Task: estimate the r2SCAN+rVV10 result for benzene adsorbed on Si(111), with one H on each top Si atom (intact molecule, surface coverage 0.87 nm^-2).
Answer: shortest adsorbate-surface C(ads)···H(surf) contact (non-bonded) 2.75 Å